When an unsupported 8-cation-layer HfO2 (100) slab cleaved from the tetragonal P42/nmc phase (orientation given for a 3.6 × 3.6 × 5.2 Å bulk cell, each surface carrying 5 adsorbed H2O per 37 Å²) is calculated with r2SCAN+rVV10 (remark: not checked against measurements; it may have no barrier to the lower form; only metastable), the effective coordination number in cation layer 1 (counted from the surface, mean of both faces) is 6.5, the effective coordination number in cation layer 2 (counted from the surface, mean of both faces) is 7.0, the effective coordination number in cation layer 3 (counted from the surface, mean of both faces) is 7.0 and the effective coordination number in cation layer 4 (counted from the surface, mean of both faces) is 6.8.
When an isolated slab with 6 metal-atom layers built from bulk ferroelectric Pca21 ZrO2 in the (001) orientation (bulk polarization along c, both surfaces with 1 H2O adsorbed apiece per 27 Å² cell, surface polarity assigned as cleaved) is calculated with r2SCAN+rVV10 (remark: not checked against measurements; the film left that phase as it relaxed, and what it became depends on the search), the effective coordination number in cation layer 1 (counted from the polarization's positive face) is 5.8, the effective coordination number in cation layer 2 (counted from the polarization's positive face) is 6.5, the effective coordination number in cation layer 3 (counted from the polarization's positive face) is 6.7, the effective coordination number in cation layer 4 (counted from the polarization's positive face) is 6.7, the effective coordination number in cation layer 5 (counted from the polarization's positive face) is 6.8 and the effective coordination number in cation layer 6 (counted from the polarization's positive face) is 6.1.